Simulation summary

[HSEsol] Sc2Pt7RhIn6 [Pm] (remark: doubtful: it includes the strain energy of another functional's geometry): alloy formation enthalpy from the R-3m parent compounds ScRh4In3 and ScPt4In3 = 5.629 meV/atom